Within TASK on r2SCAN geometries, ZnO (P63mc) with Ti on 6.25% of the Zn sites (2.6×10²¹ cm⁻³) (periodic array of neutral dopants, at the undoped r2SCAN lattice, site symmetry m, no spin-orbit coupling) (remark: not checked against measurements; another form is close in energy, and other methods may prefer it) is found to have a Ē(third-lowest majority-spin Ti d level, CB) − E_VBM of 4.88 eV, a bottom of the third-lowest majority-spin Ti d level in the conduction band (above the valence band edge) of 4.39 eV, a top of the third-lowest majority-spin Ti d level in the conduction band (above the valence band edge) of 5.55 eV, a fractional occupation of the third-lowest majority-channel Ti d state in the conduction band of 0.0 % and a share on Ti of the third-lowest majority-spin Ti d level in the conduction band of 67 %.